DFT results

At the DFT (PBE) level, Ti-site Mo in TiN (titanium nitride) (space group I4/mmm) (1-in-16 doping, with +2.25% equibiaxial strain parallel to (001)) shows a lattice constant a of 3.071 Å, a lattice constant c of 4.219 Å, a mean distance from the doped site to its 6 nearest neighbours of 2.192 Å and a change in volume per atom of 0.192 %.
According to DFT-LDA, the (10-10) surface of Cd3MgZn2O6 (space group P31m) (5.1 Å film) has an electron affinity of 4.56 eV.
According to DFT (PBEsol), Te-site I in Hg₃ZnTe₄ (mercury zinc telluride) (space group P4̄3m) (site fraction 1/16) (remark: doubtful) has a substitution energy of 0.21 eV.
At the DFT (PBE) level, intermetallic NiAu (space group P4/mmm) shows a formation energy of 0.09 eV/atom.
According to PBE+D3(BJ), a free-standing 2D crystal of SnSSe (space group Cm) (2 monolayers) (remark: doubtful) has a mean electron effective mass of 0.35 m_e.
At the DFT-LDA level, a (010) slab of PtNiSi₂ (platinum nickel silicide) (space group Pmn2₁) (5.4 Å thick layer) shows a work function of 5.16 eV.
At the DFT (PBEsol) level, a neutral In-on-Y antisite in Y2Sc3InN6 (space group C2/m) (24-atom cell, from the pure elements) shows a formation energy of 4.05 eV.
At the DFT-LDA level, the (11-20) surface of PtNiAl3 (space group P3m1) (4.1 Å film) shows a work function of 4.91 eV.
According to r2SCAN meta-GGA, the (001) surface of Ti2Pd3 (space group Cmcm) (4.6 Å film) (remark: doubtful: the cells may differ in a second way, such as a distortion that only some of them made, so their differences needn't come from the stated change) has a work function of 4.34 eV.
According to DFT (PBEsol), a (010) slab of HfO₂ (hafnium oxide) (space group P2₁2₁2) (5.1 Å thick layer) has an ionization energy of 3.98 eV.
At the DFT (PBEsol) level, VSiC₂(112̄0) (space group P3m1) (6.2 Å thick layer) shows a density of states within about 0.2 eV of the Fermi level of 0.467 states/eV per atom.
At the DFT-LDA level, CdHg₃Br₈ (cadmium mercury bromide) (space group Pmm2) shows a volume of 30.4 Å³/atom.